Calculated properties

mBEEF predicts that Y substituting for Ta (site 1 of 2) in 6R-TaSe2 (R3m) (1 in 8) (remark: doubtful: the cells may differ in a second way, such as a distortion that only some of them made, so their differences needn't come from the stated change) has a density of states within about 0.4 eV of the Fermi level of 0.440 states/eV per atom.

MS-B86bl predicts that As substituting for Be in Be2Hf (P6/mmm) (1 in 24) has a density of states within about 0.4 eV of the Fermi level of 0.488 states/eV per atom.

r2SCAN+SOC gives La2CuZn4Al3 (P-4m2) a density of states within about 0.4 eV of the Fermi level of 0.455 states/eV per atom.

HSEsol predicts that Sc3ZrGe2C2 (P3m1) has a density of states within about 0.4 eV of the Fermi level of 0.206 states/eV per atom.

HSE12s gives a neutral missing Ti atom (6-fold site) in Ti5Pt3 (P-4m2) (32-atom cell) a density of states within about 0.4 eV of the Fermi level of 0.626 states/eV per atom.

HSE06 predicts that Au8Ga3Sn2 (C2/m) has a density of states within about 0.4 eV of the Fermi level of 0.261 states/eV per atom.

PBEsol predicts that LaSc3Al8 (P3m1) has a density of states within about 0.4 eV of the Fermi level of 0.588 states/eV per atom.

r2SCAN predicts that a neutral As-on-Bi antisite in Pd5BiAs (P4/mmm) (28-atom cell) has a density of states within about 0.4 eV of the Fermi level of 0.512 states/eV per atom.

WC predicts that substitutional Fe on the Mo site (site 3 of 4) in Hf2Mo2C3Si (P3m1) (25% Fe) has a density of states within about 0.4 eV of the Fermi level of 0.402 states/eV per atom.

LDA gives substitutional Ni on the Ru site in YRuP (P-62m) (1 in 9) a density of states within about 0.4 eV of the Fermi level of 0.406 states/eV per atom.

r2SCAN+SOC gives La2IrRh3Ga4 (C222) a density of states within about 0.4 eV of the Fermi level of 0.476 states/eV per atom.

PBEsol gives a neutral missing Pd atom in CoPdSb2 (P-3m1) (36-atom cell) a density of states within about 0.4 eV of the Fermi level of 0.618 states/eV per atom.

rev-vdW-DF2 predicts that Ag5Cu (P-3m1) has a density of states within about 0.4 eV of the Fermi level of 0.255 states/eV per atom.

PBEsol predicts that W2Pd12InGa (I4/mmm) has a density of states within about 0.4 eV of the Fermi level of 0.637 states/eV per atom and an energy of mixing from WPd6In and WPd6Ga in the P4/mmm structure of 4.064 meV/atom.

r2SCAN gives a neutral missing F atom in Rb2TcF6 (P-3m1) (27-atom cell) (remark: doubtful: the average over energy may be far from the value at the Fermi level itself, and can even change the other way) a density of states within about 0.4 eV of the Fermi level of 0.939 states/eV per atom.

r2SCAN gives IrCo4Ni (C2) a density of states within about 0.4 eV of the Fermi level of 0.911 states/eV per atom, a spin polarisation near the Fermi level of -59.76 % and a largest spin moment on one atom of 1.933 μB.